Simulation summary

Task: estimate the LAK on r2SCAN geometries result for an In atom (bonded to 5 O at 2.11 to 2.28 Å) in amorphous InGaZnO4 (defect-free, quenched sample 8) (remark: such values missed their lab check, which had only other elements; a learned potential made the glass).
Answer: C_Q (e²qQ/h) of ¹¹⁵In 230 MHz

Q: What does LAK on r2SCAN geometries give for an In atom (bonded to 4 O; to 5 O without the defect; 3.45 Å from the defect) at an O vacancy holding two H (charge 0; as two H on metals; the missing O was bonded to 2 Ga and 1 Zn; nearest metals Ga at 1.9 Å, Zn at 1.9 Å, Ga at 2.2 Å, Ga at 2.8 Å and In at 3.6 Å) in amorphous 2:1:1 indium-gallium-zinc oxide (remark: such values missed their lab check, which had only other elements; a learned potential made the glass; includes a lasting rearrangement of the glass)?
A: The C_Q (e²qQ/h) of ¹¹⁵In is -216 MHz.